Computed values

- polar orthorhombic (Pca21) HfO2 with Lu on 18.8% of the cation sites and compensating vacancies on 4.69% of the O sites, stress-free, one quasi-random Hf26Lu6O61 cell: r2SCAN+rVV10 (remark: the polar phase is strongly distorted; a more distorted form of the stress-free polar phase is lower) theoretical density 10.281 g/cm^3, effective polar vibrational mode frequency 270 cm^-1
- amorphous Ta45Al30C25, melt-quenched: GGA-PBEsol (remark: some light atoms bonded to each other; a learned potential made the glass) mass density ρ 10.8 g/cm^3
- Li/P co-substituted wurtzite AlN with cation-site fractions of 8.33% Li and 8.33% P, stress-free, one quasi-random Al40Li4P4N48 cell: r2SCAN+rVV10 theoretical density 3.194 g/cm^3, effective polar phonon frequency perpendicular to the c axis 616 cm^-1, effective polar phonon frequency parallel to c 524 cm^-1
- AlNi in Pm-3m, no. 221, randomly distributed N interstitials, 6.1 per 100 lattice sites: GGA-PBEsol calculated density 5.93 g/cm^3, volume change relative to the perfect crystal with the same number of lattice sites (uncertainty at least 0.5 percentage points) 4.7 %
- t-Hf0.5Zr0.5O2:Y (P42/nmc) with 12.5% Y on the cation sublattice and 3.12% charge-compensating V_O on the O sublattice, clamped to the polar phase's (111) plane at -2% biaxial strain, in its own lowest orientation, one quasi-random Hf14Zr14Y4O62 cell: r2SCAN+rVV10 theoretical density 7.984 g/cm^3, effective polar vibrational mode frequency 230 cm^-1
- solid Hf(C5Me5)(C7H15N2)(Me)2 (C7H15N2 has SMILES CCN=C[N-]C(C)(C)C), molecular crystal, space group P21/c, 4 formula units per primitive cell, hypothetical packing copied from the Zr analogue, an ordered model of a disordered crystal: rev-vdW-DF2 crystal density 1.615 g/cm^3, length of the unique-axis lattice vector 11.568 angstrom
- wurtzite Al0.75Sc0.25N with Mg on 12.5% of the cation sites and compensating vacancies on 4.17% of the N sites, stress-free, one quasi-random Al30Sc12Mg6N46 cell: r2SCAN+rVV10 theoretical density 3.195 g/cm^3, effective polar phonon frequency perpendicular to the c axis 589 cm^-1, effective polar phonon frequency parallel to c 456 cm^-1
- WSi2 in I4/mmm, no. 139, random distribution of P on the Si sublattice, 5.8 per 100 lattice sites, or 9% of the Si sites: GGA-PBEsol calculated density 9.99 g/cm^3, volume change relative to the perfect crystal with the same number of lattice sites (uncertainty at least 0.5 percentage points) -0.1 %